DFT results

scalar-relativistic PBE0 gives an isolated system of one neutral cobalt atom and one neutral niobium atom (lowest state found, referenced to the free atoms) (remark: not checked against measurements) an interaction energy ΔE_int at 0.25 Å of 11202.0 eV, an interaction energy ΔE_int at 0.3 Å of 7259.5 eV, an interaction energy ΔE_int at 0.35 Å of 4842.8 eV, an interaction energy ΔE_int at 0.4 Å of 3374.8 eV, an interaction energy ΔE_int at 0.45 Å of 2408.8 eV and an interaction energy ΔE_int at 0.5 Å of 1756.8 eV.
scalar-relativistic MP2 gives an isolated pair of neutral La and Os atoms (lowest electronic state found, relative to the separate atoms) (remark: not checked against measurements; lacks spin-orbit coupling, which matters here; far from CCSD(T), as second order isn't enough) an interaction energy ΔE_int at 1.5 Å of 20.91 eV, an interaction energy ΔE_int at 1.6 Å of 8.953 eV, an interaction energy ΔE_int at 1.8 Å of -3.007 eV and an interaction energy ΔE_int at 2 Å of -6.775 eV.
scalar-relativistic LDA predicts that an isolated pair of neutral Tl and Bi atoms (lowest electronic state found, relative to the separate atoms) (remark: not checked against measurements; lacks spin-orbit coupling, which matters here) has an interaction energy ΔE_int at 2 Å of 3.629 eV, an interaction energy ΔE_int at 2.2 Å of 0.232 eV, an interaction energy ΔE_int at 2.4 Å of -1.217 eV and an interaction energy ΔE_int at 2.6 Å of -1.877 eV.
scalar-relativistic PBE0 predicts that an isolated system of one neutral beryllium atom and one neutral hafnium atom (lowest state found, referenced to the free atoms) (remark: not checked against measurements; lacks spin-orbit coupling, which matters here) has an interaction energy ΔE_int at 2.2 Å of -0.610 eV.
scalar-relativistic CCSD(T) predicts that an isolated system of one neutral zirconium atom and one neutral lutetium atom (lowest state found, referenced to the free atoms) (remark: not checked against measurements; less sure, as one determinant describes the pair poorly) has an interaction energy ΔE_int at 2 Å of 1.042 eV and an interaction energy ΔE_int at 2.2 Å of -0.442 eV.
scalar-relativistic ωB97M-V predicts that an isolated system of one neutral carbon atom and one neutral arsenic atom (lowest state found, referenced to the free atoms) (remark: not checked against measurements) has an interaction energy ΔE_int at 0.125 Å of 9441.5 eV, an interaction energy ΔE_int at 0.15 Å of 6804.1 eV, an interaction energy ΔE_int at 0.2 Å of 3869.6 eV, an interaction energy ΔE_int at 0.25 Å of 2431.4 eV, an interaction energy ΔE_int at 0.3 Å of 1650.5 eV and an interaction energy ΔE_int at 0.35 Å of 1161.4 eV.
scalar-relativistic Hartree-Fock predicts that an isolated system of one neutral iron atom and one neutral platinum atom (lowest state found, referenced to the free atoms) (remark: not checked against measurements) has an interaction energy ΔE_int at 0.3 Å of 11060.7 eV, an interaction energy ΔE_int at 0.35 Å of 7313.0 eV, an interaction energy ΔE_int at 0.4 Å of 4949.0 eV, an interaction energy ΔE_int at 0.45 Å of 3466.9 eV, an interaction energy ΔE_int at 0.5 Å of 2496.8 eV and an interaction energy ΔE_int at 0.6 Å of 1347.3 eV.
scalar-relativistic PBE0 gives an isolated system of one neutral nitrogen atom and one neutral neon atom (lowest state found, referenced to the free atoms) (remark: not checked against measurements) an interaction energy ΔE_int at 0.07 Å of 9169.8 eV, an interaction energy ΔE_int at 0.1 Å of 5466.7 eV, an interaction energy ΔE_int at 0.125 Å of 3835.9 eV, an interaction energy ΔE_int at 0.15 Å of 2817.2 eV, an interaction energy ΔE_int at 0.2 Å of 1683.6 eV and an interaction energy ΔE_int at 0.25 Å of 1112.5 eV.
scalar-relativistic Hartree-Fock gives an isolated system of one neutral hydrogen atom and one neutral ruthenium atom (lowest state found, referenced to the free atoms) (remark: not checked against measurements) an interaction energy ΔE_int at 0.6 Å of 60.46 eV, an interaction energy ΔE_int at 0.7 Å of 34.26 eV, an interaction energy ΔE_int at 0.8 Å of 19.77 eV, an interaction energy ΔE_int at 0.9 Å of 11.38 eV, an interaction energy ΔE_int at 1 Å of 6.334 eV and an interaction energy ΔE_int at 1.1 Å of 3.222 eV.
scalar-relativistic PBE0 predicts that an isolated system of one neutral iron atom and one neutral molybdenum atom (lowest state found, referenced to the free atoms) (remark: not checked against measurements) has an interaction energy ΔE_int at 1.2 Å of 32.36 eV, an interaction energy ΔE_int at 1.3 Å of 17.75 eV, an interaction energy ΔE_int at 1.4 Å of 9.343 eV, an interaction energy ΔE_int at 1.5 Å of 4.761 eV, an interaction energy ΔE_int at 1.6 Å of 2.464 eV and an interaction energy ΔE_int at 1.8 Å of 0.887 eV.
scalar-relativistic PBE0 predicts that an isolated system of one neutral beryllium atom and one neutral gallium atom (lowest state found, referenced to the free atoms) (remark: not checked against measurements) has an interaction energy ΔE_int at 1.4 Å of 5.563 eV, an interaction energy ΔE_int at 1.5 Å of 3.568 eV, an interaction energy ΔE_int at 1.6 Å of 2.198 eV, an interaction energy ΔE_int at 1.8 Å of 0.714 eV, an interaction energy ΔE_int at 2 Å of -0.268 eV and an interaction energy ΔE_int at 2.2 Å of -0.660 eV.
scalar-relativistic Hartree-Fock predicts that an isolated system of one neutral ruthenium atom and one neutral indium atom (lowest state found, referenced to the free atoms) (remark: not checked against measurements) has an interaction energy ΔE_int at 0.8 Å of 598.6 eV, an interaction energy ΔE_int at 0.9 Å of 368.8 eV, an interaction energy ΔE_int at 1 Å of 238.1 eV, an interaction energy ΔE_int at 1.1 Å of 157.6 eV, an interaction energy ΔE_int at 1.2 Å of 105.4 eV and an interaction energy ΔE_int at 1.3 Å of 71.03 eV.